Calculated properties

monoclinic ordered Al₀.₇₅Ga₀.₂₅Te₀.₅Se₀.₂₅S₀.₂₅ (Cm, #8) by rVV10 => E_f -0.57 eV per atom
Al5P4Sb (Imm2) by PET-MAD-S 1.6 (machine-learned potential) => E_f -0.60 eV per atom
rhombohedral ZrLaAs₂ (R-3m, #166) by DFT (r2SCAN) => E_f -1.57 eV per atom
cubic ordered Ba₀.₇₅Ca₀.₂₅ (Fm-3m, #225) by r2SCAN+SOC => E_f 0.03 eV per atom
NbVO5 (Pmn21) by r2SCAN+rVV10 (remark: doubtful: it includes the strain energy of another functional's geometry) => E_f -2.72 eV per atom
tetragonal NiBaPF (P4/nmm, #129) by r2SCAN+rVV10 => E_f -2.12 eV per atom
YAgGe2S4 (P2/m) by r2SCAN+rVV10+SOC => E_f -0.87 eV per atom
cubic In₂Rh (Fm-3m, #225) by BEEF-vdW => E_f -0.26 eV per atom
InGa2AlN2P2 (Pm) by WC => E_f -0.27 eV per atom
tetragonal SnInCu (P4₂/mmc, #131) by DFT (r2SCAN) => E_f -0.01 eV per atom
Ra2ZnSO6 (Fm-3m) by DFT (LDA) => E_f -2.00 eV per atom
rhombohedral TaSc₂LiO₆ (R3, #146) by DFT (PBEsol) => E_f -3.16 eV per atom